Compound; Space group; Functional; Remark; Mixing energy relative to MoFeB and MoCoB in the P-62m structure [meV atom⁻¹]
CoFe2Mo3B3; #38; TPSS; doubtful: it includes the strain energy of another functional's geometry; -2.647